| Formula | Symmetry | System | Method | Remark | Result |
|---|---|---|---|---|---|
| monoclinic Pb3CdS2Te2 | Pm, No. 6 | Na-for-Cd substitution (Na_Cd), 1 in 4 | r2SCAN+rVV10 | - | theoretical widest gap near the Fermi level 0.585 eV; theoretical gap between filled and empty levels 0.000 eV |
| MgHg2ZnS4 | R3m | In substituting for Zn, 1 in 4 | hybrid DFT (HSE06) | - | theoretical widest gap near the Fermi level 1.192 eV; theoretical gap between filled and empty levels 0.000 eV |
| Mg2SiO4 | Cmc21 | Ga substituting for Mg (6-fold site), 1 in 12 | DFT (PBEsol) | doubtful: the moment doesn't fit the electron count, so bands are partly filled on this k-mesh | net spin moment of the cell 0.875 μB; largest spin moment on one atom 0.209 μB |
| L21 ScAu2Al (110) surface | - | 6.9 Å film | hybrid DFT (HSE06) | doubtful: it includes the strain energy of another functional's geometry | surface energy 1.2 J/m2 |
| AuAg4 | - | (10-11)-oriented slab, about 10 Å thick ({733} on the underlying cubic axes), with Li for the outermost Ag | DFT (PBEsol) | - | work function 3.8 eV |
| tetragonal TiNb (110) surface | I4/mmm, No. 139 | 4.9 Å film | DFT (r2SCAN) | - | surface energy 2.0 J/m2 |
| tetragonal SrCuPtGe2 | I-4m2, No. 119 | Si-for-Ge substitution (Si_Ge), 1 in 10 | BEEF-vdW | - | substitution energy -0.2 eV |
| rhombohedral MgLaPd4In2 (11-20) surface | R-3m, No. 166 | 4.5 Å film | DFT (PBEsol) | - | surface energy 1.1 J/m2 |
| orthorhombic YPdGa (001) surface | Pnma, No. 62 | 3.8 Å film | hybrid DFT (HSE06) | - | work function 2.8 eV |
| zinc silicate phase II | - | Zr-for-Zn substitution (Zr_Zn), 1 in 8 | PET-OMAD-S (machine-learned potential) | - | substitution energy -1.3 eV |
| BaPt2Zn2 | I4/mmm | - | DFT (PBEsol) | - | density of states within about 0.4 eV of the Fermi level 0.375 states/eV per atom |
| monoclinic YScTa2O8 | P2, No. 3 | neutral vacant Ta site (Va_Ta) (site 2 of 2), 24-atom cell, from the pure elements | DFT (PBEsol) | - | formation energy 17.7 eV |